crystal, space group, case, functional, remark, result, expt.
intermetallic YRuGa, P-6m2, -, r²SCAN+SOC, -, D(E) averaged from about 0.4 eV below to about 0.4 eV above EF 0.608 states/eV per atom, -
Cu2InS3, Cm, -, r²SCAN, -, D(E) averaged from about 0.4 eV below to about 0.4 eV above EF 0.499 states/eV per atom, -
HfMn4In, F-43m, "neutral In vacancy, 24-atom cell", r²SCAN, -, D(E) averaged from about 0.4 eV below to about 0.4 eV above EF 0.624 states/eV per atom; spin polarization near EF -22.18 %; maximum local spin moment 3.723 μ_B, -
La4O (lanthanum oxide), R-3m, "Cl_O defect, 1 in 7", HSE, -, D(E) averaged from about 0.4 eV below to about 0.4 eV above EF 0.857 states/eV per atom, -
MgNi9Sb2 (magnesium nickel antimonide), P4/mmm, "Ni_Mg[0] defect, 48-atom cell", GGA-PBEsol, -, D(E) averaged from about 0.4 eV below to about 0.4 eV above EF 0.918 states/eV per atom; spin polarization near EF -14.83 %; cell spin magnetic moment 3.56 μ_B; maximum local spin moment 0.656 μ_B, -
Sr4PtPd5P6, Immm, -, r²SCAN, -, D(E) averaged from about 0.4 eV below to about 0.4 eV above EF 0.339 states/eV per atom, -
Pt2BiTe3 (platinum bismuth telluride), P-3m1, -, GGA-PBEsol, -, D(E) averaged from about 0.4 eV below to about 0.4 eV above EF 0.421 states/eV per atom, -
CaLa4Te5 (calcium lanthanum telluride), I4/m, "I_Te defect (next to 1 Ca and 5 La), 1 in 15", GGA-PBEsol, -, D(E) averaged from about 0.4 eV below to about 0.4 eV above EF 0.631 states/eV per atom, -
intermetallic Mn2RhGa, F-43m, "Ga_Mn[0] defect (next to 4 Mn and 4 Rh), 32-atom cell", GGA-PBEsol, not the ground state, D(E) averaged from about 0.4 eV below to about 0.4 eV above EF 1.082 states/eV per atom; spin polarization near EF -24.14 %; cell spin magnetic moment 48.12 μ_B; maximum local spin moment 3.173 μ_B, -
Hf4S4Se3Te, P3m1, -, DFT-LDA, -, D(E) averaged from about 0.4 eV below to about 0.4 eV above EF 0.168 states/eV per atom, -
C14 Laves phase KNa2, -, "Na_i[0] defect, 36-atom cell", mTASK, -, D(E) averaged from about 0.4 eV below to about 0.4 eV above EF 0.474 states/eV per atom, -
L12 VCo3, -, "Pt_V defect, 1 in 8", HSE, -, D(E) averaged from about 0.4 eV below to about 0.4 eV above EF 0.475 states/eV per atom, -
CsK2OsO4 (cesium potassium osmium oxide), I-4m2, "Re_Os defect, 1 in 4", r²SCAN, doubtful: two programs disagree under PBEsol, D(E) averaged from about 0.4 eV below to about 0.4 eV above EF 0.265 states/eV per atom; spin polarization near EF 98.63 %; cell spin magnetic moment 3 μ_B, -
intermetallic MnAl3, P42/mnm, -, GGA-PBEsol, -, D(E) averaged from about 0.4 eV below to about 0.4 eV above EF 0.390 states/eV per atom; spin polarization near EF 28.20 %; isotropic shear modulus μ (Hill approximation) 70.37 GPa; isotropic Young's modulus in the Voigt–Reuss–Hill (VRH) scheme 174.0 GPa; single-crystal elastic constant C11 196.3 GPa; single-crystal elastic constant C12 63.91 GPa, -
MnFePt2Ni12, P4/mmm, "Zn substituting for Ni (next to 2 Mn, 8 Ni and 2 Pt), 1 in 24", r²SCAN, -, D(E) averaged from about 0.4 eV below to about 0.4 eV above EF 0.889 states/eV per atom; spin polarization near EF -63.53 %; cell spin magnetic moment 31.88 μ_B; maximum local spin moment 3.717 μ_B, -
NbCrN, P4/nmm, "V substituting for Nb, 25% V", r²SCAN, -, D(E) averaged from about 0.4 eV below to about 0.4 eV above EF 0.423 states/eV per atom, -
Ba5SrZn6Ga2, P1, far pair, r²SCAN, -, D(E) averaged from about 0.4 eV below to about 0.4 eV above EF 0.771 states/eV per atom; pair binding energy (negative = bound) -0.010 eV, -
4Ha-NbSe2, -, "Bi_Se defect (site 4 of 4), 1 in 24", BEEF-vdW, "doubtful: the average over energy may be far from the value at the Fermi level itself, and can even change the other way", D(E) averaged from about 0.4 eV below to about 0.4 eV above EF 0.764 states/eV per atom, -
PtPd3Al3Si, R3, -, TPSS, -, D(E) averaged from about 0.4 eV below to about 0.4 eV above EF 0.258 states/eV per atom, -
intermetallic Y6GaBi2, P31m, -, TM, -, D(E) averaged from about 0.4 eV below to about 0.4 eV above EF 1.346 states/eV per atom, -
La2Cu4As2P, C2221, -, GGA-PBEsol, -, "D(E) averaged from about 0.4 eV below to about 0.4 eV above EF 0.476 states/eV per atom; E_mix (ref. La2Cu4P3 and La2Cu4As3, both I-4m2) 15.77 meV atom⁻¹", -
ZrTiTe4, P2/m, "Ag substituting for Zr, 1 in 4", rVV10, -, D(E) averaged from about 0.4 eV below to about 0.4 eV above EF 0.504 states/eV per atom, -
AlB2 (aluminum boride), P6/mmm, "Cr_Al defect, 4.17% Cr", optPBE-vdW, -, D(E) averaged from about 0.4 eV below to about 0.4 eV above EF 0.142 states/eV per atom, -
intermetallic Ba2Mg4InGa3, P-4m2, -, HSE, -, D(E) averaged from about 0.4 eV below to about 0.4 eV above EF 0.526 states/eV per atom, -
Zr2Ti3RuN6, C2/m, -, GGA-PBEsol, -, D(E) averaged from about 0.4 eV below to about 0.4 eV above EF 0.593 states/eV per atom; isotropic shear modulus μ (Hill approximation) 130.0 GPa; isotropic Young's modulus in the Voigt–Reuss–Hill (VRH) scheme 337.5 GPa; ν_VRH 0.298, -
anti-ThCr2Si2-type La2BiO2, -, "Ca_La defect, 1 in 10", r²SCAN, -, D(E) averaged from about 0.4 eV below to about 0.4 eV above EF 0.163 states/eV per atom, -
Ni6SiSb, P4/mmm, "Bi substituting for Si, 1 in 4", r²SCAN, -, D(E) averaged from about 0.4 eV below to about 0.4 eV above EF 0.669 states/eV per atom, -
VMo3Ga2C2 (vanadium molybdenum gallium carbide), P3m1, "Vac_C[0] defect (next to 6 Mo), 32-atom cell", GGA-PBEsol, -, D(E) averaged from about 0.4 eV below to about 0.4 eV above EF 0.562 states/eV per atom, -
HfZrGe2 (hafnium zirconium germanide), Pmc21, -, N12, -, D(E) averaged from about 0.4 eV below to about 0.4 eV above EF 0.314 states/eV per atom, -
MnN (manganese nitride), I4/mmm, -, HSE, -, D(E) averaged from about 0.4 eV below to about 0.4 eV above EF 0.215 states/eV per atom; maximum local spin moment 3.567 μ_B, "MnN (θ, tetragonally distorted rocksalt, I4/mmm): ordered moment 3.3 μB (for Mn, 298 K, neutron powder diffraction)"
Au3InSnBi, R3, "neutral In-on-Bi antisite, 24-atom cell", r²SCAN+D3(BJ)-ATM, -, D(E) averaged from about 0.4 eV below to about 0.4 eV above EF 0.403 states/eV per atom, -
Sr5BiAs2, I4/mcm, -, HSE, -, D(E) averaged from about 0.4 eV below to about 0.4 eV above EF 0.272 states/eV per atom, -